the gas-phase dissociative ionization e⁻ + LaF3 → LaF2 + F⁺ + 2 e⁻; B2GP-PLYP-D3(BJ)//ωB97X-D3(BJ) (remark: not checked against measurements); thermodynamic threshold (T = 0 K) 23.98 eV
ZnBr⁺ + F + 2e⁻ channel in electron ionization of gaseous ZnFBr; PBE0-D3(BJ)//ωB97X-D3(BJ) (remark: not checked against measurements); thermodynamic threshold (T = 0 K) 13.68 eV
GaHBr⁺ + Br + 2e⁻ channel in electron ionization of gaseous GaHBr2; ωB97M-V//ωB97X-D3(BJ) (remark: not checked against measurements); thermodynamic threshold (T = 0 K) 11.01 eV
gas-phase dissociative ionization e⁻ + AlCl2(StBu) → AlCl2⁺ + StBu + 2 e⁻; PBE0-D3(BJ)//ωB97X-D3(BJ) (remark: not checked against measurements); thermodynamic threshold (T = 0 K) 11.67 eV
Ir(CO)3⁺ + Cl + 2e⁻ channel in electron ionization of gaseous IrCl(CO)3; CCSD(T)//ωB97X-D3(BJ) (remark: not checked against measurements); thermodynamic threshold (T = 0 K) 11.61 eV
gas-phase dissociative ionization e⁻ + HfCpBr2 → HfBr2 + Cp⁺ + 2 e⁻; B2GP-PLYP-D3(BJ)//ωB97X-D3(BJ) (remark: not checked against measurements); thermodynamic threshold (T = 0 K) 13.02 eV
gas-phase ion-pair formation e⁻ + Ga(SiMe3)Cl2 → GaCl2⁻ + SiMe3⁺ + e⁻; PBE0-D3(BJ)//ωB97X-D3(BJ) (remark: not checked against measurements); thermodynamic threshold (T = 0 K) 6.32 eV
EI fragmentation pathway OsO + e⁻ → Os⁺ + O + 2e⁻ (gas phase); r2SCAN-D4//ωB97X-D3(BJ) (remark: not checked against measurements; a ground state's spin is unsure; lacks the spin-orbit correction); thermodynamic threshold (T = 0 K) 13.80 eV